crystal	symmetry	system	experiment	theory	remark	result
tetragonal Ga3Co(100)	P42/mnm	12.5 Å thick	-	MACE-MPA-0 (machine-learned potential)	-	surface energy 1.39 J/m²
monoclinic PtTiZr2Si4	Pm	point defect V_{Ti}×, vs. pure elements, 32 atoms/cell	-	PET-OMAD-S (machine-learned potential)	-	defect formation energy 2.16 eV
Ta3NbSe16I2	F222	-	-	PBEsol	-	mean distance from Nb to its 8 nearest neighbours 2.650 Å
ScTaMnCo	P4mm	-	-	SevenNet-0 (machine-learned potential)	without LO-TO splitting	top optical phonon 264 cm⁻¹
YGaAl4N6	Cm	neutral N interstitial, 36-atom cell	-	PBEsol	-	largest shift of a host atom 0.631 Å
orthorhombic PdTiSi2	Pmn21	-	-	PBE	-	volume 14.7 Å³ per atom
orthorhombic Pt2Ni4Si3	Amm2	-	-	SevenNet-l3i5 (machine-learned potential)	-	energy of formation -0.60 eV per atom
GdInN2	R-3m	(11-20) surface, 5.2 Å film	-	PET-OMat-S (machine-learned potential)	-	surface energy 1.63 J/m²
orthorhombic FeCrTe2	Imm2	-	-	PET-OMat-S (machine-learned potential)	-	energy of formation 0.02 eV per atom
trigonal barium zincate(10-10)	P3121	17.0 Å thick	-	rigid-ion Morse (force field)	-	surface energy 1.13 J/m²
rhombohedral Al2PAs	R3m	point defect V_{P}×, +1.2% biaxial strain in the (0001) plane (cubic {111}), 28-atom supercell	-	LDA	-	calculated widest gap near the Fermi level 0.996 eV; calculated gap between filled and empty levels 0.000 eV
hexagonal vanadium nitride(11-20)	P63mc	7.4 Å thick	VN (Fm-3m): work function = 3.56 eV	BLYP	-	work function 3.58 eV